{"formula": "hydroxylated (-111) facet of m-HfO2 bearing 2.3 terminal and 2.3 bridging OH groups plus 2.3 adsorbed H2O per nm²", "case": "F atom (bonded to Hf of the surface) of reacted NF3 (split into FNO (with O from the slab, with no bond to the surface) and 2 × F (on Hf)), coverage 0.76 per nm²", "xc": "HSE06 ΔSCF on r2SCAN+rVV10 geometries", "remark": "its lab check passed, but had no case like this; other products may be lower", "F 1s BE (vs. E_vac of the adsorbate-free surface, one-point calibration to experiment) [eV]": 688.50}
{"formula": "α-cristobalite SiO2(101) with 4.9 single silanols per nm²", "case": "F atom (in a molecule with no bond to the surface; bonded to Br; accepting 2 H bonds from O; one of 2 alike) of intact adsorbed BrF3, coverage 0.61 per nm²", "xc": "PBEsol ΔSCF on r2SCAN+rVV10 geometries", "remark": "its lab check passed, but had no case like this", "F 1s BE (vs. E_vac of the adsorbate-free surface, one-point calibration to experiment) [eV]": 690.78}
{"formula": "Si(100)-(2×1), with one F on each dimer atom", "case": "surface F atom (bonded to Sn of the adsorbate; 0.4 Å above the adsorbate-free surface's top heavy atom) beside reacted Sn(NMe2)4 (split into C6H18FN3Sn (with F from the slab, with no bond to the surface) and C2H6N (on Si)), coverage 0.85 per nm²", "xc": "r2SCAN ΔSCF on r2SCAN+rVV10 geometries", "remark": "its lab check passed, but had no case like this; other products may be lower", "F 1s BE (vs. E_vac of the adsorbate-free surface, one-point calibration to experiment) [eV]": 690.03}
{"formula": "amorphous Al2O3 surface with F at an areal density of 7.2 atoms/nm²", "case": "F atom (bonded to Al of the surface) of reacted CF2 (split into CF (on Al and O) and F (on Al)), coverage 0.90 per nm²", "xc": "PBEsol ΔSCF on r2SCAN+rVV10 geometries", "remark": "its lab check passed, but had no case like this; one small patch, and a learned potential made the glass; the surface is metastable, as it has a lower form; other products may be lower", "F 1s BE (vs. E_vac of the adsorbate-free surface, one-point calibration to experiment) [eV]": 691.49}